triclinic Ba4Nb2O17Rb4TiW in No. 1 (gap: HSE06) was studied in the Bethe-Salpeter equation (on r2SCAN's bands), where its BSE binding energy of the lowest singlet exciton equals 1.709 eV, its energy of the first non-dark singlet exciton relative to the lowest singlet equals 0.000 meV and its ΔEST equals 897.4 meV.
Within the Bethe-Salpeter equation (on r2SCAN's bands), monoclinic AlCl4In in No. 14 (gap: HSE06) is found to have a BSE binding energy of the lowest singlet exciton of 0.978 eV, an energy offset ΔE of the lowest optically bright exciton from the lowest singlet state of 140 meV, an energy of the first non-dark singlet exciton relative to the lowest singlet of 78 meV, a total oscillator strength f_tot of the first bright exciton of 4.28 per nm³, an oscillator strength f of the lowest-energy bright exciton, maximized over light polarization of 12.9 per nm³ and a ΔEST of 1470.9 meV.